First-principles data

Calculations on the band of the antisymmetric Ga-N stretch of N bonded to three Ga and Hf (mixed with the symmetric Hf-N stretch of N bonded to three Ga and Hf; the highest in wavenumber of 3 such; one mode per cell) at the reacting site after the step Hf(NMe2)4 → Hf(NMe2)3* + NMe2* on clean GaN(10-10) (lateral cell size 1.0 nm²) with PBEsol (remark: not checked against measurements; the product may have lower forms; rough, from few k-points) yield an IR band intensity per simulation cell (sum over both field directions parallel to the surface) of 330 km/mol.